{"formula": "SrPdO3", "sg": "Pnma, #62", "xc": "r2SCAN+rVV10", "B0 [GPa]": 162}
{"formula": "Mg3CdO4", "sg": "I4/mmm, #139", "xc": "r²SCAN", "B0 [GPa]": 160}
{"formula": "Ca4ScSn3", "sg": "I4/mcm, #140", "xc": "r²SCAN", "B0 [GPa]": 41}
{"formula": "Ba3Ir2O9", "sg": "P63/mmc", "xc": "r²SCAN", "B0 [GPa]": 76}
{"formula": "Th2MgZnAs2N2", "sg": "P-4m2", "xc": "r²SCAN", "B0 [GPa]": 80}
{"formula": "LaNiRhGa2", "sg": "P4/nmm", "xc": "r²SCAN", "B0 [GPa]": 115}
{"formula": "K6Na3Al3H4F14", "sg": "Immm", "xc": "r²SCAN", "B0 [GPa]": 47}
{"formula": "B2 YRh", "sg": "Pm-3m, #221", "xc": "r²SCAN", "B0 [GPa]": 117}
{"formula": "BeHgGe2As4", "sg": "I-4, #82", "xc": "r2SCAN+rVV10", "B0 [GPa]": 71}
{"formula": "Al4CO4", "sg": "Cmc21, #36", "xc": "r²SCAN", "B0 [GPa]": 138}
{"formula": "La2FeO4", "sg": "I4/mmm, #139", "xc": "r²SCAN", "B0 [GPa]": 135}
{"formula": "FrSm63", "sg": "Fm-3m, #225", "xc": "GGA-PBEsol", "B0 [GPa]": 39}
{"formula": "Sb14Te3", "sg": "P-3m1", "xc": "r2SCAN+D4", "B0 [GPa]": 20}
{"formula": "Hf2HgBBi2", "sg": "C2/m, #12", "xc": "GGA-PBEsol", "B0 [GPa]": 49}
{"formula": "CsSc16Hf6Te36", "sg": "P2/m, #10", "xc": "r2SCAN+rVV10", "B0 [GPa]": 20}
{"formula": "GdCd7Zn8AsTe7Se8", "sg": "R3m, #160", "xc": "r2SCAN+rVV10", "B0 [GPa]": 53}